First-principles data

Lu2Si2O7 (lutetium pyrosilicate) (#12), at 16 gigapascals by DFT-r2SCAN → largest O–ligand distance in the first coordination shell 1.616 angstrom, ΔV/V -9.204 %
MgSiO3 (magnesium metasilicate) (#12), (001)-plane biaxial strain: +0.8% by DFT-r2SCAN → largest O–ligand distance in the first coordination shell 1.705 angstrom, out-of-plane strain normal to (001) -0.263 %
YSc5WO12 (P1), +2% biaxial strain in the (001) plane by DFT-r2SCAN → largest O–ligand distance in the first coordination shell 2.330 angstrom, out-of-plane strain normal to (001) -1.849 %
dehydroxylated pyrophyllite (Al2Si4O11) (#2), (001)-plane biaxial strain: +2.25% by r²SCAN+D3(BJ) → largest O–ligand distance in the first coordination shell 1.968 angstrom, out-of-plane strain normal to (001) -0.476 %
Bi2GeO5 (Cmc21), +3% biaxial strain in the (001) plane by DFT-r2SCAN → largest O–ligand distance in the first coordination shell 2.869 angstrom, out-of-plane strain normal to (001) -0.877 %
Sn3O4 (tritin tetroxide) (#14), (100)-plane biaxial strain: +2.4% by r²SCAN+rVV10 → largest O–ligand distance in the first coordination shell 2.127 angstrom, out-of-plane strain normal to (100) -1.449 %
AgNCO (#63), (100)-plane biaxial strain: -1% by r²SCAN+D3(BJ) → largest O–ligand distance in the first coordination shell 1.230 angstrom
InNbO4 (indium niobate) (#30) by DFT-r2SCAN → largest O–ligand distance in the first coordination shell 2.199 angstrom
Sn2O3 (tin sesquioxide) (#12), (001)-plane biaxial strain: -2% by r²SCAN+D3(BJ) → largest O–ligand distance in the first coordination shell 2.141 angstrom, out-of-plane strain normal to (001) 0.661 %
SrO2 (strontium peroxide) (#15), at 5 gigapascals by DFT-PBEsol → largest O–ligand distance in the first coordination shell 1.480 angstrom, ΔV/V -12.10 %
Sr2OI2 (#72), (100)-plane biaxial strain: -1% by DFT-r2SCAN → largest O–ligand distance in the first coordination shell 2.374 angstrom, out-of-plane strain normal to (100) 1.801 %
monoclinic hafnia (#14), at 6 gigapascals by DFT-r2SCAN → largest O–ligand distance in the first coordination shell 2.211 angstrom, ΔV/V -3.327 %
Rh2O3(II)-type indium(III) oxide, (010)-plane biaxial strain: -1.5% by DFT-HSE06 → largest O–ligand distance in the first coordination shell 2.264 angstrom, out-of-plane strain normal to (010) 1.300 %
ordered KTa0.5Nb0.5O3 (#44) by DFT-r2SCAN → largest O–ligand distance in the first coordination shell 2.117 angstrom
Cs3TaO2S2 (Imm2), at 2 GPa by DFT-r2SCAN → largest O–ligand distance in the first coordination shell 1.804 angstrom, ΔV/V -13.60 %
ScAlO3 (scandium aluminate) (#11), (100)-plane biaxial strain: -1.5% by DFT-r2SCAN → largest O–ligand distance in the first coordination shell 2.165 angstrom, out-of-plane strain normal to (100) 1.534 %
Zr2P2O (#12), (100)-plane biaxial strain: -2% by DFT-r2SCAN → largest O–ligand distance in the first coordination shell 2.133 angstrom, out-of-plane strain normal to (100) 1.321 %
Y2InCu3O6 (C2/m), at 8 GPa by DFT-r2SCAN → largest O–ligand distance in the first coordination shell 1.791 angstrom, ΔV/V -5.551 %
fergusonite LaNbO4 (C2/c), -1% biaxial strain in the (010) plane by DFT-r2SCAN → largest O–ligand distance in the first coordination shell 1.904 angstrom, out-of-plane strain normal to (010) 0.855 %
PdP2O6 (#53), uniaxially strained by +3% along [100] by DFT-HSE06 → largest O–ligand distance in the first coordination shell 1.592 angstrom, mean transverse normal strain -1.600 %
SrHfV2O8 (#12), uniaxially strained by -1.5% along [001] by DFT-r2SCAN → largest O–ligand distance in the first coordination shell 1.754 angstrom, mean transverse normal strain 0.458 %
SnO2 (Pbca), +0.5% biaxial strain in the (001) plane by DFT-HSE06 → largest O–ligand distance in the first coordination shell 2.360 angstrom, out-of-plane strain normal to (001) -0.433 %
Ag2CO3 (P21/m), at 8 GPa by DFT-r2SCAN → largest O–ligand distance in the first coordination shell 1.300 angstrom, ΔV/V -10.44 %
PNO (#24) by DFT-r2SCAN → largest O–ligand distance in the first coordination shell 1.592 angstrom